{"formula": "orthorhombic B19 TiNi", "xc": "r2SCAN", "mass density [g/cm^3]": 6.614, "average distance from each atom to its closest neighbor [Å]": 2.522, "cell length a [Å]": 4.088, "b [Å]": 2.852, "c [Å]": 4.589, "average of the 12 shortest interatomic distances from the Ni site [Å]": 2.657, "experimental value": "TiNi (phase not stated): density = 6.45 g/cm³ (near-equiatomic alloy)"}
{"formula": "PbNb2GaSb2", "sg": "P-4m2", "xc": "r2SCAN", "mass density [g/cm^3]": 9.323, "average distance from each atom to its closest neighbor [Å]": 2.859, "cell length a [Å]": 3.849, "c [Å]": 8.492, "average of the 8 shortest interatomic distances from the Pb site [Å]": 2.831}